Computed values

Calculations on LuHO (lutetium oxyhydride) [F-43m] with HSE06 yield an ω of the strongest Raman line (ω > 50 cm⁻¹, HSE06) of 1125 1/cm, a HSE06 differential Raman cross section per unit volume of the most intense peak above 50 cm⁻¹ of 110.0 10⁻⁹ per cm and steradian, a HSE06 Raman efficiency summed over all non-longitudinal modes above 50 cm⁻¹ of 166.2 10⁻⁹ per cm and steradian, a HSE06 area fraction of the strongest peak in the Raman spectrum of 66 % and a highest Γ-point phonon frequency without LO–TO splitting (HSE06) of 1125 1/cm.

Calculations on KCrF3 (potassium chromium trifluoride) [Pnma] with HSE06 yield an ω of the strongest Raman line (ω > 50 cm⁻¹, HSE06) of 468 1/cm, a HSE06 differential Raman cross section per unit volume of the most intense peak above 50 cm⁻¹ of 62.3 10⁻⁹ per cm and steradian, a HSE06 Raman efficiency summed over all non-longitudinal modes above 50 cm⁻¹ of 85.9 10⁻⁹ per cm and steradian, a HSE06 area fraction of the strongest peak in the Raman spectrum of 73 % and a highest Γ-point phonon frequency without LO–TO splitting (HSE06) of 519 1/cm.